At the transition-state theory on r2SCAN+rVV10 (no better than guessing on published processes) level, the initial uptake of HfCl4 after the inhibitor bis(dimethylamino)dimethylsilane (100 Pa; a full layer wherever it stays) on clean Cu(111) surface versus an a-Al₂O₃ surface with 7.2 OH groups per nm² (under 10 Pa of precursor) (remark: this method missed its lab check on sticking probabilities; first steps on ideal surfaces, not a film's selectivity; one patch of a glass that a learned potential made; the limits are for a further step that takes 1 s or no time; the slab has a lower form; this approach missed its lab check on selectivity) shows a lower limit of log10 of the uptake rate on Cu(111) over that on Al2O3 (150 °C) of -3.0 and a upper limit of log10 of the uptake rate on Cu(111) over that on Al2O3 (150 °C) of 2.4.